At the r2SCAN shifted to the HSE06 gap level, lithium cadmium borate (LiCdBO3) in P-1 shows an onset of direct absorption at 1 per μm of 5.08 eV, a calculated onset above band gap of 0.82 eV, an onset of direct absorption at 10 per μm of 5.86 eV, a direct absorption at 589 nm of 0.00 per μm and an efficiency of an ideal solar cell 0.5 μm thick by direct absorption of 0.0 %.

According to r2SCAN+rVV10 shifted to the HSE06 gap, C6H10Cl6N4Sn in P21/c has an onset of direct absorption at 1 per μm of 4.41 eV, a calculated onset above band gap of 0.53 eV, an onset of direct absorption at 10 per μm of 4.77 eV, a direct absorption at 589 nm of 0.00 per μm and an efficiency of an ideal solar cell 0.5 μm thick by direct absorption of 0.0 %.

At the r2SCAN shifted to the HSE06 gap with spin–orbit coupling level, NaCaBiCl6 in P-31c shows an onset of direct absorption at 1 per μm of 4.04 eV, a calculated onset above band gap of 0.02 eV, an onset of direct absorption at 10 per μm of 4.04 eV, a direct absorption at 589 nm of 0.00 per μm and an efficiency of an ideal solar cell 0.5 μm thick by direct absorption of 0.0 %.

According to r2SCAN+rVV10 shifted to the HSE06 gap, Rb2CoTe2 in Ibam has an onset of direct absorption at 1 per μm of 2.82 eV, a calculated onset above band gap of 0.00 eV, an onset of direct absorption at 10 per μm of 2.83 eV, a direct absorption at 589 nm of 0.00 per μm and an efficiency of an ideal solar cell 0.5 μm thick by direct absorption of 6.8 %.

At the r2SCAN+rVV10 shifted to the HSE06 gap level, Cs3LaTm2Se6 in C2/m (remark: 4f levels left out) shows an onset of direct absorption at 1 per μm of 3.27 eV, a calculated onset above band gap of 0.57 eV, an onset of direct absorption at 10 per μm of 3.43 eV, a direct absorption at 589 nm of 0.00 per μm and an efficiency of an ideal solar cell 0.5 μm thick by direct absorption of 2.1 %.

At the r2SCAN shifted to the HSE06 gap level, Sm3NbO4S3 in Pna21 (remark: 4f levels left out) shows an onset of direct absorption at 1 per μm of 3.58 eV, a calculated onset above band gap of 0.07 eV, an onset of direct absorption at 10 per μm of 3.68 eV, a direct absorption at 589 nm of 0.00 per μm and an efficiency of an ideal solar cell 0.5 μm thick by direct absorption of 1.0 %.

According to r2SCAN+rVV10 shifted to the HSE06 gap, In3OCl7 in P3m1 has an onset of direct absorption at 1 per μm of 4.33 eV, a calculated onset above band gap of 0.12 eV, an onset of direct absorption at 10 per μm of 5.18 eV, a direct absorption at 589 nm of 0.00 per μm and an efficiency of an ideal solar cell 0.5 μm thick by direct absorption of 0.0 %.

At the r2SCAN+U+rVV10 shifted to the HSE06 gap level, Tl2PbFeBr6 in P-1 shows an onset of direct absorption at 1 per μm of 3.54 eV, a calculated onset above band gap of 0.10 eV, an onset of direct absorption at 10 per μm of 3.78 eV, a direct absorption at 589 nm of 0.00 per μm and an efficiency of an ideal solar cell 0.5 μm thick by direct absorption of 1.1 %.

At the r2SCAN+rVV10 shifted to the HSE06 gap level, Ho(NO3)3 in P21/c (remark: 4f levels left out) shows an onset of direct absorption at 1 per μm of 5.53 eV, a calculated onset above band gap of 0.17 eV, an onset of direct absorption at 10 per μm of 6.16 eV, a direct absorption at 589 nm of 0.00 per μm and an efficiency of an ideal solar cell 0.5 μm thick by direct absorption of 0.0 %.

At the r2SCAN shifted to the HSE06 gap level, La3SnO6 in R-3 shows an onset of direct absorption at 1 per μm of 3.42 eV, a calculated onset above band gap of 0.12 eV, an onset of direct absorption at 10 per μm of 3.42 eV, a direct absorption at 589 nm of 0.00 per μm and an efficiency of an ideal solar cell 0.5 μm thick by direct absorption of 0.7 %.

At the r2SCAN shifted to the HSE06 gap level, Na3NbS4 in Fdd2 shows an onset of direct absorption at 1 per μm of 3.29 eV, a calculated onset above band gap of 0.10 eV, an onset of direct absorption at 10 per μm of 3.47 eV, a direct absorption at 589 nm of 0.00 per μm and an efficiency of an ideal solar cell 0.5 μm thick by direct absorption of 2.4 %.

According to r2SCAN shifted to the HSE06 gap, KLiP2O6 in C2/c has an onset of direct absorption at 1 per μm of 8.15 eV, a calculated onset above band gap of 0.84 eV, an onset of direct absorption at 10 per μm of 9.23 eV, a direct absorption at 589 nm of 0.00 per μm and an efficiency of an ideal solar cell 0.5 μm thick by direct absorption of 0.0 %.

At the r2SCAN shifted to the HSE06 gap level, PbGe(PO4)2 in C2/c shows an onset of direct absorption at 1 per μm of 6.38 eV, a calculated onset above band gap of 0.49 eV, an onset of direct absorption at 10 per μm of 6.63 eV, a direct absorption at 589 nm of 0.00 per μm and an efficiency of an ideal solar cell 0.5 μm thick by direct absorption of 0.0 %.

At the r2SCAN+rVV10 shifted to the HSE06 gap level, Ca2P2S6 in C2/m shows an onset of direct absorption at 1 per μm of 3.92 eV, a calculated onset above band gap of 0.28 eV, an onset of direct absorption at 10 per μm of 4.70 eV, a direct absorption at 589 nm of 0.00 per μm and an efficiency of an ideal solar cell 0.5 μm thick by direct absorption of 0.3 %.

At the r2SCAN shifted to the HSE06 gap level, BaH2Te2O8 in P21/c shows an onset of direct absorption at 1 per μm of 4.58 eV, a calculated onset above band gap of 0.27 eV, an onset of direct absorption at 10 per μm of 5.37 eV, a direct absorption at 589 nm of 0.00 per μm and an efficiency of an ideal solar cell 0.5 μm thick by direct absorption of 0.0 %.

At the r2SCAN+rVV10 shifted to the HSE06 gap level, Cs6HCl2F3 in C2/m shows an onset of direct absorption at 1 per μm of 4.76 eV, a calculated onset above band gap of 0.30 eV, an onset of direct absorption at 10 per μm of 5.08 eV, a direct absorption at 589 nm of 0.00 per μm and an efficiency of an ideal solar cell 0.5 μm thick by direct absorption of 0.0 %.

According to r2SCAN shifted to the HSE06 gap, CdZn2(BO3)2 in P1 has an onset of direct absorption at 1 per μm of 4.85 eV, a calculated onset above band gap of 0.77 eV, an onset of direct absorption at 10 per μm of 6.12 eV, a direct absorption at 589 nm of 0.00 per μm and an efficiency of an ideal solar cell 0.5 μm thick by direct absorption of 0.0 %.

At the r2SCAN shifted to the HSE06 gap level, CuWO4 in P-1 shows an onset of direct absorption at 1 per μm of 3.85 eV, a calculated onset above band gap of 0.16 eV, an onset of direct absorption at 10 per μm of 3.92 eV, a direct absorption at 589 nm of 0.00 per μm and an efficiency of an ideal solar cell 0.5 μm thick by direct absorption of 0.2 %.

According to r2SCAN+rVV10 shifted to the HSE06 gap, BaHgGeS4 in Ama2 has an onset of direct absorption at 1 per μm of 3.41 eV, a calculated onset above band gap of 0.42 eV, an onset of direct absorption at 10 per μm of 3.69 eV, a direct absorption at 589 nm of 0.00 per μm and an efficiency of an ideal solar cell 0.5 μm thick by direct absorption of 1.8 %.

According to r2SCAN+rVV10 shifted to the HSE06 gap, C14H7NaO8 in P-1 has an onset of direct absorption at 1 per μm of 2.95 eV, a calculated onset above band gap of 0.24 eV, an onset of direct absorption at 10 per μm of 3.02 eV, a direct absorption at 589 nm of 0.00 per μm and an efficiency of an ideal solar cell 0.5 μm thick by direct absorption of 5.6 %.

According to r2SCAN+U shifted to the HSE06 gap, MnPtTeO6 in P-31c has an onset of direct absorption at 1 per μm of 3.53 eV, a calculated onset above band gap of 0.05 eV, an onset of direct absorption at 10 per μm of 3.63 eV, a direct absorption at 589 nm of 0.00 per μm and an efficiency of an ideal solar cell 0.5 μm thick by direct absorption of 1.1 %.

According to r2SCAN shifted to the HSE06 gap, Ce4HfO10 in R-3m has an onset of direct absorption at 1 per μm of 3.47 eV, a calculated onset above band gap of 0.33 eV, an onset of direct absorption at 10 per μm of 3.79 eV, a direct absorption at 589 nm of 0.00 per μm and an efficiency of an ideal solar cell 0.5 μm thick by direct absorption of 1.8 %.

At the r2SCAN shifted to the HSE06 gap level, NaLi2Mg2SbO6 in C2/m shows an onset of direct absorption at 1 per μm of 5.66 eV, a calculated onset above band gap of 0.17 eV, an onset of direct absorption at 10 per μm of 6.00 eV, a direct absorption at 589 nm of 0.00 per μm and an efficiency of an ideal solar cell 0.5 μm thick by direct absorption of 0.0 %.

According to r2SCAN shifted to the HSE06 gap, RbBeF3 in P212121 has an onset of direct absorption at 1 per μm of 9.43 eV, a calculated onset above band gap of 0.33 eV, an onset of direct absorption at 10 per μm of 10.24 eV, a direct absorption at 589 nm of 0.00 per μm and an efficiency of an ideal solar cell 0.5 μm thick by direct absorption of 0.0 %.